monoclinic Ga2O3, C_O defect, charge -1, spin 1/2, on the O site with 3 Ga at a mean 1.87 Å, about Cs symmetry, nucleus: O with 3 Ga at 1.84 to 1.96 Å, 2.99 Å from the atom with the most spin
functional: PBEsol on HSE06 geometries
¹⁷O Fermi contact term: -14.3 MHz
¹⁷O dipolar hyperfine coupling T (A∥ = a_iso + 2T): -4.73 MHz
¹⁷O quadrupole coupling constant: 6.50 MHz
spin-up minus spin-down electron count in the atom's Voronoi cell: 0.035 electrons

monoclinic ZrO2 (P21/c), Si on Zr's site next to Si on Zr's site, charge +1, spin 1/2, about C1 symmetry, nucleus: O with 1 O at 2.13 Å and 3 Zr at 2.16 to 2.21 Å, with the most spin
functional: PBEsol on HSE06 geometries
¹⁷O Fermi contact term: -52.4 MHz
¹⁷O dipolar hyperfine coupling T (A∥ = a_iso + 2T): -78.5 MHz
¹⁷O quadrupole coupling constant: -6.52 MHz
spin-up minus spin-down electron count in the atom's Voronoi cell: 0.501 electrons

α-Al2O3 (R-3c), Co on Al's site, charge -2, spin 1, about C3 symmetry, nucleus: O with 3 Al at 1.77 to 1.87 Å and 1 Co at 2.04 Å, 2.04 Å from the atom with the most spin, mean of 3 alike
functional: PBEsol on HSE06 geometries
¹⁷O Fermi contact term: -14.3 MHz
¹⁷O dipolar hyperfine coupling T (A∥ = a_iso + 2T): -3.02 MHz
¹⁷O quadrupole coupling constant: 2.00 MHz
spin-up minus spin-down electron count in the atom's Voronoi cell: 0.023 electrons

ordered Hf0.5Zr0.5O2 (Pc), La_Zr-Y_Zr, polar orthorhombic phase, Hf and Zr in alternate (001) planes, charge -1, spin 1/2, about C1 symmetry, nucleus: O with 1 Hf at 2.06 Å, 1 O at 2.12 Å, 1 Y at 2.23 Å and 1 La at 2.29 Å, with the most spin
functional: r2SCAN on HSE06 geometries
remark: this charge is never the stable one; in a test radical the isotropic part was over 25% off the all-electron value
¹⁷O Fermi contact term: -82.6 MHz
¹⁷O dipolar hyperfine coupling T (A∥ = a_iso + 2T): -83.7 MHz

monoclinic HfO2 (P21/c), Sn_Hf-W_Hf, charge -1, spin 1/2, about C1 symmetry, nucleus: O with 3 Hf at 2.12 to 2.19 Å and 1 Sn at 2.33 Å, 5.57 Å from the atom with the most spin
functional: PBEsol on HSE06 geometries
remark: this charge is never the stable one; may be spin-contaminated
¹⁷O Fermi contact term: 53.9 MHz
¹⁷O dipolar hyperfine coupling T (A∥ = a_iso + 2T): 6.38 MHz
¹⁷O quadrupole coupling constant: -0.82 MHz
spin-up minus spin-down electron count in the atom's Voronoi cell: -0.054 electrons

tetragonal rutile SnO2, Ru_Sn defect, charge +1, spin 3/2, about D2h symmetry, nucleus: O with 1 Ru at 1.98 Å and 2 Sn at 2.11 Å, 1.98 Å from the atom with the most spin, mean of 2 alike
functional: r2SCAN on HSE06 geometries
remark: in a test radical the isotropic part was over 25% off the all-electron value
¹⁷O Fermi contact term: -4.13 MHz
¹⁷O dipolar hyperfine coupling T (A∥ = a_iso + 2T): -4.14 MHz

zircon-type HfSiO4, P_Si-Y_Hf, charge -1, spin 1/2, about C1 symmetry, nucleus: O with 1 P at 1.58 Å, 1 Hf at 2.24 Å and 1 Y at 2.32 Å, 1.58 Å from the atom with the most spin
functional: r2SCAN on HSE06 geometries
remark: this charge is never the stable one; in a test radical the isotropic part was over 25% off the all-electron value
¹⁷O Fermi contact term: -9.19 MHz
¹⁷O dipolar hyperfine coupling T (A∥ = a_iso + 2T): -3.18 MHz

quartz-type GeO2, Al_Ge-Al_Ge, charge -1, spin 1/2, about C1 symmetry, nucleus: O with 1 Ge at 1.70 Å and 1 Al at 1.72 Å, 2.88 Å from the atom with the most spin
functional: PBEsol on HSE06 geometries
¹⁷O Fermi contact term: -0.96 MHz
¹⁷O dipolar hyperfine coupling T (A∥ = a_iso + 2T): -10.6 MHz
¹⁷O quadrupole coupling constant: -5.75 MHz
spin-up minus spin-down electron count in the atom's Voronoi cell: 0.068 electrons